Calculated properties

Formula & Case & Theory & Remark & Result \\
\hline
decomposition of surface-bound SiHBr$_{3}$ to surface-bound SiBr$_{3}$ and hydrogen adatom on W(110) & - & rev-vdW-DF2 & this method missed its lab check; it probably has a faster way to split; the saddle is mainly another motion than the bond's breaking & reaction barrier measured from the adsorbed reactant 0.19 eV; saddle-point energy with respect to the gaseous reactant -0.74 eV \\
the gas-phase reaction Fe(dmap)2 + H2O → Fe(OH)(dmap) + Hdmap & dmap: 1-dimethylamino-2-propoxo & PBE0-D3(BJ) & not checked against measurements; the saddle lies below the separated products; a ground state's spin is unsure; the reactants first form a complex; the barrier from the reactants' complex may be much higher & one-step activation enthalpy at 298 K relative to the separated reactants -30.3 kJ/mol; entropic term ΔS‡ of the one-step barrier at 298 K and 1 bar, measured from separated reactants -159 J/(mol K) \\